- dehydrated a-SiO<sub>2</sub> (1.4 free OH nm⁻², strained and exposed Si), MoCl5 adsorbed on a full inhibitor layer of aniline (bound by aniline → C6H6N* + H*; 1.4 per nm²), slab cell with a surface area of 1.45 nm²: optB88-vdW//r2SCAN+rVV10 (remark: not checked against measurements; one patch of a glass that a learned potential made; the slab has a lower form) molecular adsorption energy (negative if bound) -1.22 eV
- gaseous CrO2(OH)2, name: dihydroxodioxochromium: binary-encounter-Bethe (BEB) theory on Hartree-Fock orbitals with an ωB97M-V threshold (remark: not checked against measurements; its ionization threshold is unsure; Hartree-Fock's electronic state may differ from DFT's) electron-impact ionization rate coefficient (Maxwellian electrons, kT = 2 eV) 4.3e-17 m³/s, electron-impact ionization rate coefficient (Maxwellian electrons, kT = 3 eV) 5.6e-16 m³/s, electron-impact ionization rate coefficient (Maxwellian electrons, kT = 5 eV) 5.5e-15 m³/s, electron-impact ionization rate coefficient (Maxwellian electrons, kT = 10 eV) 3.9e-14 m³/s
- an O vacancy with added H and F near the interface of amorphous HfO2 on amorphous InGa3Zn2O8, 0.2 Å into the amorphous HfO2 from interface 1: r2SCAN (remark: one site in one model; includes a wider rearrangement of the stack; a lower structure may be missing; not checked against measurements) binding energy (positive if bound) relative to a free H atom and a free F atom (charge +2 before and after) 7.69 eV, binding energy (positive if bound) relative to a free H atom and a free F atom (Fermi level at the VBM of amorphous InGa3Zn2O8) 7.69 eV, binding energy (positive if bound) relative to a free H atom and a free F atom (Fermi level at mid-gap of amorphous InGa3Zn2O8) 7.69 eV, binding energy (positive if bound) relative to a free H atom and a free F atom (Fermi level at the CBM of amorphous InGa3Zn2O8) 7.69 eV
- W(110) (clean surface), reaction Hf(NEtMe)4 → Hf(NEtMe)3* + NEtMe* (Hf(NEtMe)4 = tetrakis(ethylmethylamido)hafnium) at a full inhibitor layer of butanethiol (bound by BuSH → C4H9* + S* + ½ H2; 2.7 per nm²), 1.48 nm² supercell, gas pressure 10 Pa: transition-state theory on r2SCAN+rVV10 (remark: not checked against measurements; the inhibitors move aside, over an unknown barrier; the product can fall back, so it assumes a further step that takes 1 s; with estimated vibrations) log10 of the net rate per site in s⁻¹, ignoring competing reactions (150 °C) -29.8, log10 of the net rate per site in s⁻¹, ignoring competing reactions (250 °C) -28.0, log10 of the net rate per site in s⁻¹, ignoring competing reactions (350 °C) -26.8
- amorphous HfO<sub>2</sub> with 6.7 OH/nm², reaction C5H13O3Si* + H2 → C5H14O3Si + H* at a full inhibitor layer of trimethoxy(propyl)silane (bound by Si(nPr)(OMe)3 + H* → SiC5H13O2* + CH4O; 2.5 per nm²), 1.19 nm² supercell, gas pressure 10 Pa: transition-state theory on HSE06-D3(BJ)//r2SCAN+rVV10 (remark: r2SCAN+rVV10 missed its lab check on layers' densities and losses; a higher saddle may lie on the way; an approximate top, which may be no true saddle; an unconfirmed saddle; one patch of a glass that a learned potential made; the loss may only thin the layer; the reference surface relaxed to a lower form; the saddle may be that of another motion; with estimated vibrations) log10 of the net rate per site in s⁻¹, ignoring competing reactions (150 °C) -19.7, log10 of the net rate per site in s⁻¹, ignoring competing reactions (250 °C) -13.8, log10 of the net rate per site in s⁻¹, ignoring competing reactions (350 °C) -10.2, log10 of the net rate per site in s⁻¹, ignoring competing reactions (450 °C) -8.3
- chlorine-passivated silicon (110) surface, reaction GeH2(g) + Cl* → GeH2Cl* (insertion in a surface bond) at a surface Si atom, lateral cell area of 1.25 nm²: transition-state theory on rev-vdW-DF2//r2SCAN+rVV10 (remark: not checked against measurements; includes the strain of a crowded layer) log10 of the rate of crossing the barrier in s⁻¹ (from the gas at 1 Torr, per free site, 400 °C) -0.2, log10 of the rate of crossing the barrier in s⁻¹ (from the gas at 1 Torr, per free site, 600 °C) 0.2, log10 of the rate of crossing the barrier in s⁻¹ (from the gas at 1 Torr, per free site, 800 °C) 0.5, log10 of the rate of crossing the barrier in s⁻¹ (from the gas at 1 Torr, per free site, 1000 °C) 0.7, log10 of the rate constant of crossing the barrier in s⁻¹ (from the adsorbed state, 400 °C) 6.9, log10 of the rate constant of crossing the barrier in s⁻¹ (from the adsorbed state, 600 °C) 7.8
- gas-phase reaction MnCp(CO)2(PEt3) → MnCp(CO)2 + PEt3: ωB97M-V//PBE0-D3(BJ) (remark: this method missed its lab check; unsure, as CCSD(T) disagrees; a ground state's spin is unsure) bond dissociation enthalpy at 298 K 197.2 kJ/mol, Gibbs energy of reaction at 298 K and 1 bar 129 kJ/mol, Gibbs energy of reaction at 500 K and 1 bar 81 kJ/mol, Gibbs energy of reaction at 700 K and 1 bar 34 kJ/mol
- amorphous-phase InGaZnO<sub>4</sub>, In atom (neighbours O at 2.01, 2.07, 2.12, 2.18 and 2.44 Å; nearest metal Zn at 3.00 Å; 4.78 Å from the defect) at an O vacancy (charge +1; the missing O was bonded to 2 In and 1 Zn; nearest metals In at 1.9 Å, In at 2.2 Å, Zn at 2.5 Å, Ga at 3.4 Å and Ga at 3.6 Å): r2SCAN (remark: a learned potential made the glass; this form is never the stable one in HSE06) net s spin on the atom (in its PAW sphere) 0.001 electrons, net p spin on the atom (in its PAW sphere) 0.000 electrons, net d spin on the atom (in its PAW sphere) 0.000 electrons
- sinoite (disilicon dinitride oxide), point defect K<sub>i</sub>: r2SCAN with HSE06 band edges (remark: a lower state may be missing; the carriers may be the host's own; a further charge may be stable) only stable charge 1 e
- elementary step cyclo[C(CHCH<sub>2</sub>)CHCHCHCH]* → cyclo[C(CHCH)CHCHCHCH]* + H* on the Ir(211) surface: r2SCAN+rVV10//rev-vdW-DF2 (remark: not checked against measurements) reaction energy (each species adsorbed separately) -0.02 eV
- electron-attachment-induced fragmentation of vapor-phase SeH(SiH<sub>3</sub>) into Se(SiH<sub>3</sub>)⁻ and neutral H: B2GP-PLYP-D3(BJ)//ωB97X-D3(BJ) (remark: not checked against measurements) thermochemical threshold energy at 0 K 0.58 eV
- the reaction Mo((CH3)3CN)2(N(CH3)2)2* → Mo((CH3)3CN)(N(CH3)2)2* + (CH3)3CN* on Si-terminated hexagonal MoSi2(10-11): rev-vdW-DF2 (remark: this method puts whole depositions too far uphill) reaction energy (each species adsorbed separately) -1.47 eV